compound	symmetry	system	functional	result
MoReS$_4$ (molybdenum rhenium sulfide)	C2/m	two-dimensional (2D) nanosheet, 2-layer-thick film	PBE+D3(BJ)	cleavage energy 0.60 J/m²
CrAlO2Cl2	Pmm2	-	vdW-DF-C09	largest spin moment on one atom 2.837 μB